Computed values

We ran PBEsol with Hubbard-I f levels on SmZrSb in I4/mmm and found that its calculated band gap in the Hubbard-I approximation (zero or set by a 4f level) is 0.0 eV.

We ran PBEsol with Hubbard-I f levels on Am2Mo3Si4 in P21/c and found that its calculated band gap in the Hubbard-I approximation (zero or set by a 4f level) is 0.0 eV.

When UIr$_{2}$Be$_{2}$ in I4/mmm is calculated with PBEsol with Hubbard-I f levels, the calculated band gap in the Hubbard-I approximation (zero or set by a 4f level) is 0.0 eV.

When EuGaF$_{5}$ in P2$_{1}$ is calculated with PBEsol with Hubbard-I f levels, the calculated band gap in the Hubbard-I approximation (zero or set by a 4f level) is 4.2 eV.

When GdRh$_{2}$GeSi in I4mm is calculated with PBEsol with Hubbard-I f levels, the calculated band gap in the Hubbard-I approximation (zero or set by a 4f level) is 0.0 eV.

When Sm$_{7}$Hg$_{6}$Si$_{2}$ in Cmmm is calculated with PBEsol with Hubbard-I f levels, the calculated band gap in the Hubbard-I approximation (zero or set by a 4f level) is 0.0 eV.

When TbS$_{2}$ in P2$_{1}$/c is calculated with PBEsol with Hubbard-I f levels, the calculated band gap in the Hubbard-I approximation (zero or set by a 4f level) is 0.0 eV.

When Sm3PbN in Pm-3m is calculated with PBEsol with Hubbard-I f levels, the calculated band gap in the Hubbard-I approximation (zero or set by a 4f level) is 0.0 eV.